Computed values

| Crystal | Symmetry | System | Theory | Remark | Result |
|---|---|---|---|---|---|
| Cl on O's site in amorphous InGaZnO4 (cooled at 270 K/ps) | - | at an O site originally bonded to Ga at 1.87 Å, Zn at 2.03 Å, Zn at 2.05 Å, In at 2.26 Å, Fermi level at the conduction band minimum, against ½Cl2 and ½O2 | DFT-r2SCAN | a learned potential made the glass; not checked against measurements; one site in one model; includes a lasting rearrangement of the glass | formation energy (charge +1) 1.08 eV |
| alpha-Al2O3 | - | substitutional Ag impurity at the Al site, overall spin moment 1 μB when the defect charge is +1, 2 μB when it is 0 | DFT-HSE06 | - | mass-weighted displacement ΔQ between the charge states (+1/0) 1.33 amu^½ Å; largest displacement of an atom between the charge states (+1/0) 0.10 Å |
| diamond-cubic Ge | Fd-3m | C on Ge's site next to N on Ge's site, at the measured lattice, charge -2, spin 1/2, about C1 symmetry, nucleus: Ge with 4 Ge at 2.45 to 2.54 Å, 5.61 Å from the atom with the most spin | DFT-HSE06 | probably depends on the cell's size; rough, as it's sensitive to the k-mesh; the isotropic part lacks core polarization | principal ⁷³Ge hyperfine value (smallest in size) -22.3 MHz; principal ⁷³Ge hyperfine value (middle in size) -22.9 MHz; principal ⁷³Ge hyperfine value (largest in size) -33.3 MHz |
| Co | Fm-3m, cubic | Cu_Co + C_i defect complex, 108-site supercell, pair separation 1.93 Å, 4 common host neighbors, C coordinated by 5 Co | PBEsol on rescaled r2SCAN geometries | not checked against measurements | binding energy (positive if they attract) -0.310 eV |
| an N vacancy with added O near the interface of Si3N4 on the polar faces of GaN | - | 1.4 Å into the GaN from interface 1, the Ga face, (0001), of GaN against Si3N4 | HISS | one site in one model; a lower state of another sort isn't counted; not checked against measurements | binding energy (positive if bound) relative to a free O atom (charge -1 before and after) 6.92 eV; binding energy (positive if bound) relative to a free O atom (Fermi level at the CBM of GaN) 7.24 eV |
| Zn at the Σ11 (332) symmetric tilt boundary about [1-10] in fcc Cu | - | taking the place of copper atoms, 0.83 solute atoms per square nanometre | LAK + Landauer transport | the same calculation in r2SCAN missed its lab check on pure metals' clean boundaries; may not be converged | specific resistance added to the clean boundary's -0.005 fΩ m²; specific resistance 0.182 fΩ m²; mean electron reflection probability 16.9 %; Landauer conductance per area 0.9308 ×10¹⁵ S/m² |
| MgO (100) surface, no adsorbates | - | ligand transfer O* + MoF6 → O-MoF5* + F*, which hands F to a top Mg atom (originally bonded to 5 O), surface unit cell of 1.41 nm² | HSE06-D3(BJ)//r2SCAN+rVV10 | not checked against measurements; a higher saddle may lie on the way; a lower path may exist; the path was followed in a higher electronic state | activation barrier (from the adsorbed state) 1.63 eV; transition-state energy (relative to the separated reactants) -0.72 eV |
| Ta atom inserted into amorphous Ta50Si20N30 | - | relaxation started from the biggest holes in the network, averaged over sites | RPBE on r2SCAN geometries | not checked against measurements; a learned potential made the glass; an estimate, as the glass settled further at some sites | solution energy (against bulk Ta) 0.20 eV |
| TaSi2 | P6222, hexagonal | Nb diffusion by exchange with a vacancy, replacing tantalum, with a tantalum-site vacancy as its partner | PBEsol on r2SCAN geometries | not checked against measurements | solute-vacancy binding energy (positive if they attract) 0.00 eV |
| Si (001) (2×1 phase, H-capped elsewhere) | - | band of the symmetric Si-H stretch of SiH2 bonded to Ge and Si (one mode per cell) at the reacting site after the step Si2H6(g) → Si2H5* + H* (at the two atoms of one dimer (bare Si and bare Ge)), 2.4 nm² supercell | r2SCAN+rVV10 | not checked against measurements; the product may have lower forms | infrared intensity (per cell, field normal to the surface) 3.6 km/mol |
| the aqueous cleavage of the Si-N bond of Si(NHSiH3)(OH)2-NHSiH3 (a cluster model of silicon nitride) by acid hydrolysis with H3O⁺ | - | 3 further explicit waters, etchant at 1 mol/L, associative path | PBE0-D3(BJ)/SMD//B3LYP-D4 | this method missed its lab check; the change with temperature is unreliable; ωB97M-V's Si-N barriers are far below those from measured etch rates | log10 of the Eyring rate per bond in s⁻¹ (80 °C, 1 mol/L of etchant) 4.0 |
| reaction 27 Mo2N(s) + Mo((CH3)3CN)2(N(CH3)2)2(g) → 12 Mo2C(s) + 31 MoN(s) + 15 H2(g) | - | - | RPBE//rev-vdW-DF2 | this method missed its lab check, putting depositions too far uphill | electronic reaction energy -1.00 eV; reaction free energy with each gas at 1 bar (200 °C) -10.33 eV; reaction free energy with each gas at 1 bar (300 °C) -11.56 eV; reaction free energy with each gas at 1 bar (400 °C) -12.79 eV |